compound  functional  remark  result
CuGa2 deposited on gallium arsenide (110)  r2SCAN with HSE06 band edges  this method failed its lab check  E_c − E_F at the interface 0.81 eV; E_F − E_v at the interface 0.42 eV
zinc blende-structured boron phosphide (110)–CuAu(101) interface  r2SCAN+rVV10 with HSE06 band edges  -  E_c − E_F at the interface 1.33 eV